Simulation summary

Within PBEsol, the germanium impurity atom on the (111) facet of copper (Cu) (Fm-3m, No. 225) (unreconstructed stepped (332) surface, 11.7 Å wide terraces, close-packed B steps with triangular microfacets, one first-layer Cu at the terrace center replaced by Ge every 7.6 Å parallel to the step) is found to have a height relative to the unrelaxed terrace of 0.14 angstrom and a d_min(Ge-Cu) of 2.51 angstrom.